{"formula": "Mo4SSe6Te", "sg": "Pm", "case": "neutral molybdenum vacancy (site 3 of 4), 24-atom simulation cell, with respect to the elemental phases", "xc": "rVV10", "remark": "doubtful: the cell, or its vacuum, may be too small for this result", "formation energy [eV]": 3.7}
{"formula": "L12 FePd3", "sg": "Pm-3m", "case": "(311) surface, 4.6 Å film", "xc": "hybrid DFT (HSE06)", "remark": "doubtful: it includes the strain energy of another functional's geometry", "surface energy [J/m2]": 1.6}
{"formula": "Ni2ZrSi3", "sg": "C2/m", "case": "antimony-for-silicon substitution (5-fold site), 1/24 substitution", "xc": "TASK", "density of states within about 0.4 eV of the Fermi level [states/eV per atom]": 0.327}
{"formula": "ZnLa2Ge", "sg": "Fm-3m", "case": "calcium-for-lanthanum substitution, 1/16 substitution", "xc": "hybrid DFT (HSE06)", "density of states within about 0.4 eV of the Fermi level [states/eV per atom]": 0.521}